[r2SCAN] Al5AgCu4 (P4/mmm), +2.4% uniaxial deformation along [110] (remark: doubtful: the cells may differ in a second way, such as a distortion that only some of them made, so their differences needn't come from the stated change): strain energy = -1.169 meV atom⁻¹, uniaxial stress (tension positive) = 0.371 GPa
[PBEsol] HfSi4C4Sn (Cm), biaxially strained by -3% in the (001) plane: strain energy = 22.90 meV atom⁻¹, average of the two in-plane principal stresses (tension taken as positive) = -9.170 GPa
[rVV10] C6H6N4O2 (P-1), biaxially strained by +3% in the (001) plane: strain energy = 1.539 meV atom⁻¹, average of the two in-plane principal stresses (tension taken as positive) = 0.870 GPa
[PBEsol] GeSi5 (P2/c), +3% biaxial strain in the (001) plane, other dimensions held: strain energy = 22.48 meV atom⁻¹, average of the two in-plane principal stresses (tension taken as positive) = 5.511 GPa
[PBEsol] Be3Hg2Se3Te2 (Cm), +2% uniaxial deformation along [010]: strain energy = 1.891 meV atom⁻¹, uniaxial stress (tension positive) = 1.306 GPa
[PBEsol] Sn3Pb4S7 (Imm2), -3% uniaxial deformation along [100]: strain energy = 4.400 meV atom⁻¹, uniaxial stress (tension positive) = -1.810 GPa
[Stillinger-Weber (force field)] Hg3S2Se (P6_3mc), biaxially strained by +2% in the (0001) plane: strain energy = 6.549 meV atom⁻¹, average of the two in-plane principal stresses (tension taken as positive) = 1.980 GPa
[PBEsol] tetragonal AuCsBr3 perovskite, biaxially strained by -0.8% in the (001) plane: strain energy = 0.798 meV atom⁻¹, average of the two in-plane principal stresses (tension taken as positive) = -0.443 GPa